We ran MACE-MPA-0 (machine-learned potential) on Y3SbO6 [R-3] and found that its elastic constant C44 is 48.43 GPa, its Poisson's ratio (Hill average) is 0.326, its longitudinal speed of sound in a polycrystal is 6.059 km/s, its transverse speed of sound in a polycrystal is 3.080 km/s and its elastic Debye temperature is 411.4 K. When rhombohedral Sc5SeS4 [R-3m, No. 166] is calculated with MACE-MPA-0 (machine-learned potential), the elastic constant C44 is 74.88 GPa, the Poisson's ratio (Hill average) is 0.256, the longitudinal speed of sound in a polycrystal is 6.487 km/s, the transverse speed of sound in a polycrystal is 3.715 km/s and the elastic Debye temperature is 467.3 K. When tetragonal intermetallic Zn4NiMnGa2 [P4/mmm, No. 123] is calculated with DFT-PBEsol (remark: not the ground state), the elastic constant C44 is 45.88 GPa and the largest spin moment on one atom is 3.274 μB. We ran SevenNet-0 (machine-learned potential) on tetragonal Cs2N3Br [P4/mbm, No. 127] and found that its elastic constant C44 is 4.30 GPa, its Poisson's ratio (Hill average) is 0.264, its longitudinal speed of sound in a polycrystal is 2.313 km/s, its transverse speed of sound in a polycrystal is 1.310 km/s and its elastic Debye temperature is 140.1 K. We ran PET-OMat-S (machine-learned potential) on tetragonal intermetallic Ti3NbCu2 [P4/mmm, No. 123] and found that its elastic constant C44 is 48.41 GPa and its Poisson's ratio (Hill average) is 0.411. When cubic VWMnGe (vanadium tungsten manganese germanide) [F-43m, No. 216] is calculated with SOGGA (remark: not the ground state; doubtful), the elastic constant C44 is 93.67 GPa, the Poisson's ratio (Hill average) is 0.386, the longitudinal speed of sound in a polycrystal is 5.392 km/s, the transverse speed of sound in a polycrystal is 2.325 km/s and the elastic Debye temperature is 332.0 K. When tetragonal intermetallic ScMn3Ag12 [P4/mmm, No. 123] is calculated with MACE-MPA-0 (machine-learned potential) (remark: not the ground state), the elastic constant C44 is 42.24 GPa, the Poisson's ratio (Hill average) is 0.362, the longitudinal speed of sound in a polycrystal is 3.637 km/s, the transverse speed of sound in a polycrystal is 1.693 km/s and the elastic Debye temperature is 217.4 K. When hexagonal intermetallic ScTiRu [P-62m, No. 189] is calculated with PET-OMat-S (machine-learned potential), the elastic constant C44 is 38.68 GPa, the Poisson's ratio (Hill average) is 0.385, the longitudinal speed of sound in a polycrystal is 5.184 km/s, the transverse speed of sound in a polycrystal is 2.246 km/s and the elastic Debye temperature is 288.2 K. We ran DFT (r2SCAN) on cubic intermetallic ZrCo7 [Fm-3m, No. 225] (on the lattice of ZrIr7) and found that its elastic constant C44 is 52.70 GPa, its largest spin moment on one atom is 1.994 μB, its Poisson's ratio (Hill average) is 0.228, its longitudinal speed of sound in a polycrystal is 3.805 km/s, its transverse speed of sound in a polycrystal is 2.259 km/s and its elastic Debye temperature is 302.9 K. We ran PET-OMat-S (machine-learned potential) on tetragonal LaLuN2 (lanthanum lutetium nitride) [P4/mmm, No. 123] and found that its elastic constant C44 is 95.46 GPa, its Poisson's ratio (Hill average) is 0.230, its longitudinal speed of sound in a polycrystal is 5.442 km/s, its transverse speed of sound in a polycrystal is 3.223 km/s and its elastic Debye temperature is 420.0 K. When cubic Ti2O3 (titanium oxide) [Ia-3, No. 206] (on the lattice of Mn2O3) is calculated with DFT (r2SCAN), the elastic constant C44 is 63.50 GPa, the largest spin moment on one atom is 0.744 μB, the Poisson's ratio (Hill average) is 0.371, the longitudinal speed of sound in a polycrystal is 8.248 km/s, the transverse speed of sound in a polycrystal is 3.731 km/s and the elastic Debye temperature is 573.7 K. As measured, unstrained Ti2O3 (corundum, R-3c) has a Debye temperature of 674 K (calorimetric). As measured, unstrained Ti2O3 (α-Al2O3 type, R-3c) has a Poisson's ratio of 0.302 (296 K, Hill average of single-crystal constants, ultrasonic pulse), a longitudinal speed of sound of 8.523 km/s (300 K, Hill average of single-crystal constants, ultrasonic pulse) and a transverse speed of sound of 4.529 km/s (300 K, Hill average of single-crystal constants, ultrasonic pulse). When rhombohedral intermetallic Ag2CuAl4 [R3m, No. 160] is calculated with EAM (force field) (remark: doubtful: it relaxed to a cell whose proportions differ from the given one's by over 8%), the elastic constant C44 is 27.79 GPa, the Poisson's ratio (Hill average) is 0.360, the longitudinal speed of sound in a polycrystal is 5.125 km/s, the transverse speed of sound in a polycrystal is 2.397 km/s and the elastic Debye temperature is 318.5 K. When tetragonal intermetallic CuMg5 [P4/mmm, No. 123] is calculated with SevenNet-0 (machine-learned potential), the elastic constant C44 is 14.57 GPa, the Poisson's ratio (Hill average) is 0.367, the longitudinal speed of sound in a polycrystal is 5.023 km/s, the transverse speed of sound in a polycrystal is 2.300 km/s and the elastic Debye temperature is 282.4 K. We ran MACE-MPA-0 (machine-learned potential) on tetragonal Sn3CGe2 [P-4m2, No. 115] and found that its elastic constant C44 is 33.50 GPa, its Poisson's ratio (Hill average) is 0.325, its Vickers hardness (empirical estimate) is 4.233 GPa, its longitudinal speed of sound in a polycrystal is 4.303 km/s, its transverse speed of sound in a polycrystal is 2.190 km/s and its elastic Debye temperature is 252.2 K. We ran PET-OMat-S (machine-learned potential) on Ir7Pd2 [P-62m] (on the lattice of Ni7Pd2) and found that its elastic constant C44 is 152.0 GPa, its Poisson's ratio (Hill average) is 0.373, its longitudinal speed of sound in a polycrystal is 6.600 km/s, its transverse speed of sound in a polycrystal is 2.968 km/s and its elastic Debye temperature is 434.4 K. When Sc4NiPt2Pd [R-3m] is calculated with MACE-MPA-0 (machine-learned potential), the elastic constant C44 is 37.30 GPa, the Poisson's ratio (Hill average) is 0.347, the longitudinal speed of sound in a polycrystal is 4.458 km/s, the transverse speed of sound in a polycrystal is 2.156 km/s and the elastic Debye temperature is 278.1 K. When hexagonal intermetallic Lu6NiIn2 [P-62m, No. 189] is calculated with PET-OMat-S (machine-learned potential), the elastic constant C44 is 32.02 GPa, the Poisson's ratio (Hill average) is 0.290, the longitudinal speed of sound in a polycrystal is 3.067 km/s, the transverse speed of sound in a polycrystal is 1.668 km/s and the elastic Debye temperature is 188.2 K. We ran MACE-MPA-0 (machine-learned potential) on trigonal Ti3SbO2 [P-3m1, No. 164] and found that its elastic constant C44 is 8.04 GPa and its Poisson's ratio (Hill average) is 0.441. We ran MACE-MPA-0 (machine-learned potential) on hexagonal SrRu2O6 (strontium ruthenium oxide) [P63/mcm, No. 193] and found that its elastic constant C44 is 19.45 GPa, its Poisson's ratio (Hill average) is 0.346, its longitudinal speed of sound in a polycrystal is 4.877 km/s, its transverse speed of sound in a polycrystal is 2.366 km/s and its elastic Debye temperature is 323.0 K. When tetragonal RbMnS2 (rubidium manganese sulfide) [I-4m2, No. 119] is calculated with PET-OMat-S (machine-learned potential) (remark: not the ground state), the elastic constant C44 is 16.64 GPa, the Poisson's ratio (Hill average) is 0.285, the longitudinal speed of sound in a polycrystal is 3.831 km/s, the transverse speed of sound in a polycrystal is 2.100 km/s and the elastic Debye temperature is 238.0 K. When Sr2SbI [R-3m] is calculated with PET-OMat-S (machine-learned potential), the elastic constant C44 is 10.60 GPa, the Poisson's ratio (Hill average) is 0.259, the longitudinal speed of sound in a polycrystal is 2.946 km/s, the transverse speed of sound in a polycrystal is 1.680 km/s and the elastic Debye temperature is 161.3 K. We ran SevenNet-l3i5 (machine-learned potential) on KBiRu2O6 [P4/mmm] and found that its elastic constant C44 is 44.56 GPa, its Poisson's ratio (Hill average) is 0.381, its longitudinal speed of sound in a polycrystal is 5.785 km/s, its transverse speed of sound in a polycrystal is 2.541 km/s and its elastic Debye temperature is 368.0 K. We ran SevenNet-l3i5 (machine-learned potential) on hexagonal intermetallic Zr3IrPdIn3 [P-6, No. 174] and found that its elastic constant C44 is 26.33 GPa, its Poisson's ratio (Hill average) is 0.389, its longitudinal speed of sound in a polycrystal is 4.044 km/s, its transverse speed of sound in a polycrystal is 1.724 km/s and its elastic Debye temperature is 210.5 K. When InGa2AlP4 [I-4] is calculated with MACE-MPA-0 (machine-learned potential), the elastic constant C44 is 50.88 GPa, the Poisson's ratio (Hill average) is 0.286, the Vickers hardness (empirical estimate) is 6.212 GPa, the longitudinal speed of sound in a polycrystal is 6.029 km/s, the transverse speed of sound in a polycrystal is 3.300 km/s and the elastic Debye temperature is 389.4 K. When tetragonal intermetallic Fe7Pd [I4/mmm, No. 139] is calculated with SevenNet-0 (machine-learned potential), the elastic constant C44 is 53.83 GPa, the Poisson's ratio (Hill average) is 0.399, the longitudinal speed of sound in a polycrystal is 5.007 km/s, the transverse speed of sound in a polycrystal is 2.050 km/s and the elastic Debye temperature is 298.8 K. We ran DFT (r2SCAN) on tetragonal intermetallic MnFe4Al3 [P4/mmm, No. 123] (remark: doubtful: it relaxed to a cell whose proportions differ from the given one's by over 8%) and found that its elastic constant C44 is 51.40 GPa, its largest spin moment on one atom is 3.121 μB and its orbital moment of the most magnetic element is 0.012 μB. We ran MACE-MPA-0 (machine-learned potential) on tetragonal Cs2MnBr4 (cesium manganese bromide) [I4/mmm, No. 139] (remark: not the ground state) and found that its elastic constant C44 is 3.52 GPa, its Poisson's ratio (Hill average) is 0.194, its longitudinal speed of sound in a polycrystal is 1.910 km/s, its transverse speed of sound in a polycrystal is 1.177 km/s and its elastic Debye temperature is 113.4 K. When tetragonal SrWO4 (strontium tungsten oxide) [I41/amd, No. 141] (on the lattice of BaWO4) is calculated with SevenNet-0 (machine-learned potential), the elastic constant C44 is 11.86 GPa, the Poisson's ratio (Hill average) is 0.296, the longitudinal speed of sound in a polycrystal is 2.949 km/s, the transverse speed of sound in a polycrystal is 1.587 km/s and the elastic Debye temperature is 193.9 K. We ran PET-OMAD-S (machine-learned potential) on Sn2Ge2SeTe3 [I4/mmm] and found that its elastic constant C44 is 10.37 GPa, its Poisson's ratio (Hill average) is 0.295, its longitudinal speed of sound in a polycrystal is 3.583 km/s, its transverse speed of sound in a polycrystal is 1.930 km/s and its elastic Debye temperature is 213.0 K. When trigonal MgPbSnS3 (magnesium lead tin sulfide) [P3m1, No. 156] is calculated with DFT-PBEsol, the elastic constant C44 is 45.60 GPa, the Poisson's ratio (Hill average) is 0.286, the longitudinal speed of sound in a polycrystal is 4.441 km/s, the transverse speed of sound in a polycrystal is 2.429 km/s and the elastic Debye temperature is 286.2 K. We ran PET-OMat-S (machine-learned potential) on tetragonal PbHg4S5 (lead mercury sulfide) [I4/mmm, No. 139] and found that its elastic constant C44 is 21.55 GPa, its Poisson's ratio (Hill average) is 0.337, its longitudinal speed of sound in a polycrystal is 3.210 km/s, its transverse speed of sound in a polycrystal is 1.592 km/s and its elastic Debye temperature is 187.5 K. We ran MACE-MPA-0 (machine-learned potential) on trigonal Sn3Pb3Se5Te [P3m1, No. 156] and found that its elastic constant C44 is 29.41 GPa, its Poisson's ratio (Hill average) is 0.296, its longitudinal speed of sound in a polycrystal is 3.114 km/s, its transverse speed of sound in a polycrystal is 1.675 km/s and its elastic Debye temperature is 179.7 K.